ordered ZnSe0.25S0.75 (P-43m), Bi substitutional on S, atomically ordered alloy
functional: DD-RSH-CAM
remark: this charge state isn't settled
r_min(Bi–Zn), charge state q = 0: 2.62 angstrom
bismuth displacement from the lattice site in the 0 charge state: 0.04 angstrom
r_min(Bi–Zn), charge state q = -1: 2.55 angstrom
bismuth displacement from the lattice site in the -1 charge state: 0.01 angstrom